{"formula": "one Sc interstitial in hydrogenated amorphous silicon carbide, a-SiC:H, at 42% H", "case": "charge 0 e, most stable site in each amorphous cell, cell-averaged", "xc": "r2SCAN", "remark": "this method missed its lab check; the glass is a bond-switching model; charge or spin leaves the guest in some cells", "nearest-neighbour distance from Sc [Å]": 2.03}